According to r²SCAN, Cu$_3$AgSb$_4$ [No. 8] (remark: doubtful: it includes the strain energy of another functional's geometry) has a ΔE$_{mix}$ vs. Cmcm AgSb and Cmcm CuSb of 23.53 meV atom⁻¹.